First-principles data

crystal & case & method & remark & result \\
\hline
monoclinic HfO2 & (Ti_{Hf} + v_{Hf}) complex & PBE0 & Ti_Hf–v_Hf(-4) may not be converged; Ti_Hf–v_Hf can rearrange into a lower defect; v_Hf(-4) may not be converged & complex binding energy (Ti_{Hf}^0 + v_{Hf}^4- -> (Ti_{Hf}-v_{Hf})^4-, positive = bound) 0.67 eV \\
m-ZrO2 & (Nb_{Zr} + Sr_{Zr}) complex & HSE06 & the host may rearrange around Nb_Zr–Sr_Zr(+2); a lower state of Nb_Zr–Sr_Zr(+2) may be missing; the host may rearrange around Sr_Zr(0) & complex binding energy (Nb_{Zr}^+ + Sr_{Zr}^0 + h⁺ -> (Nb_{Zr}-Sr_{Zr})^2+, positive = bound) 0.64 eV \\